{"formula": "MnAuAg", "sg": "I4mm", "case": "(110) surface, 11.8 Å film", "xc": "LDA", "remark": "doubtful: it includes the strain energy of another functional's geometry", "surface energy σ [J/m2]": 1.67}
{"formula": "La4Po3Te", "sg": "Pm-3m", "xc": "PET-MAD-S 1.6 (machine-learned potential)", "ω_max(Γ) of the simulation cell [cm-1]": 126.1, "energy relative to the composition-weighted average of LaPo and LaTe in their Fm3̄m forms [meV per atom]": 12.37}
{"formula": "Pd₂AuZn₃", "sg": "P4/mmm", "case": "neutral zinc on the palladium site (Zn_Pd), 24-atom cell", "xc": "PBEsol", "electronic density of states near the Fermi level (within about 0.4 eV) [states/eV per atom]": 0.329}
{"formula": "L21 Rh₂NiSn", "case": "(110) surface, 4.3 Å film", "xc": "HSE06", "calculated electronic band gap [eV]": 0.00}
{"formula": "VNCl4", "sg": "P-1", "case": "neutral N vacancy, 36-atom cell", "xc": "r2SCAN+rVV10", "total magnetic moment per cell [μB]": 1, "highest spin moment of any atom [μB]": 0.970}
{"formula": "PdZrSb₂", "case": "(100) surface slab, about 8 Å thick (on the ordered crystal's own axes), with Sn for the outermost Sb", "xc": "HSE06", "electronic density of states near the Fermi level (within about 0.2 eV) [states/eV per atom]": 0.536}
{"formula": "Sr₂SnO₂S₂", "sg": "C2/m", "case": "(010) surface, 5.7 Å film", "xc": "r2SCAN+D3(BJ)", "ionisation energy [eV]": 3.90}
{"formula": "In₅PAs₄", "sg": "I4/mmm", "case": "(100) surface, 6.0 Å film", "xc": "r2SCAN+SOC", "electronic density of states near the Fermi level (within about 0.2 eV) [states/eV per atom]": 0.681}
{"formula": "Ag₇Al", "sg": "I4/mmm", "case": "(100) surface, 10.1 Å film", "xc": "LDA", "remark": "doubtful: it includes the strain energy of another functional's geometry", "surface energy σ [J/m2]": 1.45}
{"formula": "PbHfO3", "sg": "Ima2", "case": "neutral O vacancy (2-fold site), 30-atom cell, from the pure elements", "xc": "PBEsol", "defect formation energy [eV]": 4.96}
{"formula": "NiAs-type palladium monotelluride", "xc": "vdW-DF3-opt1", "electronic density of states near the Fermi level (within about 0.2 eV) [states/eV per atom]": 0.485, "Fermi-surface average of vF [10⁵ m/s]": 5.886}
{"formula": "ZrPt₆Sn", "sg": "P4/mmm", "case": "antimony substitutional on tin (Sb_Sn), 1 in 4", "xc": "r2SCAN+SOC", "remark": "doubtful: it includes the strain energy of another functional's geometry", "ΔE_sub [eV]": 1.09}
{"formula": "Mo₂CoNi", "sg": "I4/mmm", "xc": "SevenNet-0 (machine-learned potential)", "ΔEf [eV/atom]": -0.02}
{"formula": "AgTlS2", "sg": "I-42d", "xc": "r²SCAN", "C44 [GPa]": 19.21, "ν_VRH": 0.388, "polycrystalline longitudinal elastic wave velocity vl [km s⁻¹]": 3.426, "S-wave velocity of the polycrystalline material [km s⁻¹]": 1.465, "θD from elastic constants [K]": 167.1}
{"formula": "TiWCu", "case": "(100) film, about 8 Å thick (on the ordered crystal's own axes)", "xc": "PBEsol", "electronic density of states near the Fermi level (within about 0.2 eV) [states/eV per atom]": 0.960}
{"formula": "Sc₄TiO₄Se₄", "sg": "C2/m", "case": "(100) surface, 13.1 Å film", "xc": "AM05", "electronic density of states near the Fermi level (within about 0.2 eV) [states/eV per atom]": 0.171}
{"formula": "La₂ScAlO₆", "sg": "R3̄", "xc": "MACE-MPA-0 (machine-learned potential)", "V/N [Å³/atom]": 12.2}
{"formula": "BaCaSi", "sg": "Pnma", "case": "(100) surface, 4.2 Å film", "xc": "PBEsol", "CBM depth below vacuum [eV]": 1.98}
{"formula": "Ni₆Co₂CuIn₆", "sg": "R3̄", "xc": "PET-OMat-S (machine-learned potential)", "VRH shear modulus G [GPa]": 31.63, "modulus of elasticity (Hill average) [GPa]": 86.37, "ω_max(Γ) of the simulation cell [cm-1]": 235.4, "energy relative to the composition-weighted average of Ni₂CuIn₂ and Ni₂CoIn₂ in their P3̄m1 forms [meV per atom]": -1.901, "ν_VRH": 0.365, "polycrystalline longitudinal elastic wave velocity vl [km s⁻¹]": 4.213}
{"formula": "TiAu₉", "sg": "C2/m", "case": "indium substitutional on gold (In_Au) (site 2 of 5), 1 in 27", "xc": "HSE06", "electronic density of states near the Fermi level (within about 0.4 eV) [states/eV per atom]": 0.306}
{"formula": "Ni4Ga3Ge", "sg": "R3", "case": "neutral N interstitial, 32-atom cell", "xc": "r²SCAN", "displacement d_max of the most displaced host atom [angstrom]": 0.350}
{"formula": "SnSiO3", "sg": "R-3", "case": "neutral Sn interstitial, 30-atom cell, from the pure elements", "xc": "HSE06", "remark": "doubtful: it includes the strain energy of another functional's geometry", "defect formation energy [eV]": 2.74}
{"formula": "Ag₄Zn₂Ga₅", "sg": "C2/m", "case": "(001) surface, 6.3 Å film", "xc": "r2SCAN+SOC", "remark": "doubtful", "electronic density of states near the Fermi level (within about 0.2 eV) [states/eV per atom]": 0.391}
{"formula": "HfTi₄W", "sg": "Cmmm", "xc": "r2SCAN+SOC", "electronic density of states near the Fermi level (within about 0.4 eV) [states/eV per atom]": 1.284, "energy relative to the composition-weighted average of Ti₅W and Hf₅W in their Cmmm forms [meV per atom]": 1.467}